- Zn3Mg3S5Se (010) in Cm, #8, 17.7-Å-thick slab: HSE06 average nearest-neighbor distance 2.359 Å, film thickness (nucleus to nucleus) 16.12 Å, shortest interatomic distance 2.252 Å
- L12 TaRh3 in Pm-3m, (111) surface, 13.3 Å film: r2SCAN average nearest-neighbor distance 2.637 Å, film thickness (nucleus to nucleus) 11.09 Å, shortest interatomic distance 2.603 Å
- Cs2SeCl6 (110) in Fm-3m, #225, 3.6-Å-thick slab: HSE06 average nearest-neighbor distance 2.647 Å, film thickness (nucleus to nucleus) 3.398 Å, shortest interatomic distance 2.409 Å
- Hf4C2SiGe (11-20) in P-6m2, #187, 4.9-Å-thick slab: r2SCAN average nearest-neighbor distance 2.262 Å, film thickness (nucleus to nucleus) 3.253 Å, shortest interatomic distance 2.112 Å
- TaGe (001) in P2_13, #198, 7.6-Å-thick slab: r2SCAN average nearest-neighbor distance 2.635 Å, film thickness (nucleus to nucleus) 6.334 Å, shortest interatomic distance 2.593 Å
- Ag2ClBr in I-42d, (110) surface, 4.2 Å film: r2SCAN average nearest-neighbor distance 2.527 Å, film thickness (nucleus to nucleus) 3.117 Å, shortest interatomic distance 2.465 Å
- Ni3HfGe2 (10-10) in P6_3/mmc, #194, 10.5-Å-thick slab: r2SCAN average nearest-neighbor distance 2.429 Å, film thickness (nucleus to nucleus) 9.294 Å, shortest interatomic distance 2.310 Å
- Co3FeY2 (10-10) in P6_3/mmc, #194, 4.4-Å-thick slab: PBEsol average nearest-neighbor distance 2.471 Å, film thickness (nucleus to nucleus) 3.287 Å, shortest interatomic distance 2.244 Å
- Zr3RhNi2Ga3 in P-62m, (10-10) surface, 6.0 Å film: r2SCAN average nearest-neighbor distance 2.529 Å, film thickness (nucleus to nucleus) 4.526 Å, shortest interatomic distance 2.432 Å
- Pb2SeO4F2 (001) in C2/c, #15, 8.3-Å-thick slab: HSE06 average nearest-neighbor distance 1.950 Å, film thickness (nucleus to nucleus) 6.693 Å, shortest interatomic distance 1.633 Å
- Ca4Mg in I4/m, (110) surface, 13.6 Å film: r2SCAN average nearest-neighbor distance 3.444 Å, film thickness (nucleus to nucleus) 11.62 Å, shortest interatomic distance 3.426 Å
- BaCF (010) in C2/m, #12, 8.7-Å-thick slab: HSE06 average nearest-neighbor distance 2.112 Å, film thickness (nucleus to nucleus) 6.448 Å, shortest interatomic distance 1.249 Å
- Sc7Ge2Te2 (010) in Imm2, #44, 13.7-Å-thick slab: r2SCAN average nearest-neighbor distance 2.774 Å, film thickness (nucleus to nucleus) 12.47 Å, shortest interatomic distance 2.634 Å
- NiCu3 in P-6m2, (11-20) surface, 7.5 Å film: PBEsol average nearest-neighbor distance 2.409 Å, film thickness (nucleus to nucleus) 6.117 Å, shortest interatomic distance 2.320 Å
- Au4Mn3 (110) in I4/mmm, #139, 7.0-Å-thick slab: PBEsol (remark: not the ground state) average nearest-neighbor distance 2.666 Å, film thickness (nucleus to nucleus) 4.746 Å, shortest interatomic distance 2.600 Å
- AlPt2Y (10-10) in P6_3/mmc, #194, 11.2-Å-thick slab: r2SCAN average nearest-neighbor distance 2.638 Å, film thickness (nucleus to nucleus) 9.691 Å, shortest interatomic distance 2.532 Å
- La2InGa in P4/mmm, (110) surface, 5.4 Å film: r2SCAN average nearest-neighbor distance 3.296 Å, film thickness (nucleus to nucleus) 3.197 Å, shortest interatomic distance 3.261 Å
- PtCo3Fe (010) in P2_1/m, #11, 3.6-Å-thick slab: r2SCAN average nearest-neighbor distance 2.392 Å, film thickness (nucleus to nucleus) 1.926 Å, shortest interatomic distance 2.343 Å
- RuWGe2 (110) in Fm-3m, #225, 4.3-Å-thick slab: r2SCAN average nearest-neighbor distance 2.588 Å, film thickness (nucleus to nucleus) 2.835 Å, shortest interatomic distance 2.585 Å
- NiPd2Ge4 (11-20) in R-3m, #166, 5.8-Å-thick slab: r2SCAN average nearest-neighbor distance 2.408 Å, film thickness (nucleus to nucleus) 4.265 Å, shortest interatomic distance 2.314 Å
- IrSbP (001) in P2_1/c, #14, 5.8-Å-thick slab: r2SCAN average nearest-neighbor distance 2.360 Å, film thickness (nucleus to nucleus) 4.028 Å, shortest interatomic distance 2.233 Å
- Zn3CuNb2 (10-10) in P6_3/mmc, #194, 8.7-Å-thick slab: r2SCAN average nearest-neighbor distance 2.529 Å, film thickness (nucleus to nucleus) 7.488 Å, shortest interatomic distance 2.436 Å
- NiNaO2 (010) in Pmmn, #59, 4.5-Å-thick slab: r2SCAN average nearest-neighbor distance 1.979 Å, film thickness (nucleus to nucleus) 2.507 Å, shortest interatomic distance 1.860 Å
- BiAg2SbSe4 (110) in Imma, #74, 8.6-Å-thick slab: HSE06 average nearest-neighbor distance 2.713 Å, film thickness (nucleus to nucleus) 5.827 Å, shortest interatomic distance 2.615 Å
- PdPt2Sr6, thin (10-10)-oriented layer, thickness t ≈ 13 Å (ordered-cell indices), Au substitution at the outermost Pt sites: PBEsol average nearest-neighbor distance 2.959 Å, thickness t measured between outermost atomic centres 10.88 Å, separation between a replacement atom and the closest atom in the rest of the thin film 3.053 Å
- Sn4AuNi (010) in P2_1/c, #14, 12.7-Å-thick slab: r2SCAN average nearest-neighbor distance 2.609 Å, film thickness (nucleus to nucleus) 10.81 Å, shortest interatomic distance 2.479 Å
- SnIrS4 in P2/m, #10, atomically thin sheet, number of layers: 1: r2SCAN+D3(BJ) average nearest-neighbor distance 2.391 Å, thickness t measured between outermost atomic centres 2.768 Å, unit cell dimension a 3.567 Å, lattice parameter b 6.265 Å
- AuMgP (11-20) in P3m1, #156, 10.3-Å-thick slab: PBEsol average nearest-neighbor distance 2.428 Å, film thickness (nucleus to nucleus) 9.239 Å, shortest interatomic distance 2.290 Å
- ZnAuHf4C2 (11-20) in P-6m2, #187, 8.1-Å-thick slab: r2SCAN average nearest-neighbor distance 2.315 Å, film thickness (nucleus to nucleus) 7.024 Å, shortest interatomic distance 2.141 Å
- Au2Cu in I4/mmm, (001) surface, 5.5 Å film: r2SCAN average nearest-neighbor distance 2.664 Å, film thickness (nucleus to nucleus) 3.502 Å, shortest interatomic distance 2.664 Å
- Pd3Pt2Fe4 (100) in C2/m, #12, 12.0-Å-thick slab: r2SCAN average nearest-neighbor distance 2.594 Å, film thickness (nucleus to nucleus) 10.80 Å, shortest interatomic distance 2.528 Å
- BeGeN2 in Pna21, (100) surface, 10.3 Å film: HSE06 average nearest-neighbor distance 1.715 Å, film thickness (nucleus to nucleus) 8.505 Å, shortest interatomic distance 1.562 Å